crystal  symmetry  method  energy of formation [eV per atom]
triclinic SeS7  P1, No. 1  rev-vdW-DF2  -0.08
hexagonal Al6Cu2Co2RhPdHf6  P-6, No. 174  MACE-MPA-0 (machine-learned potential)  -0.61
monoclinic copper indium tin antimonide (Cu4In2SnSb)  Pm, No. 6  HSE06  0.01
Sr2CdBi2  Cmc21  PBEsol  -0.74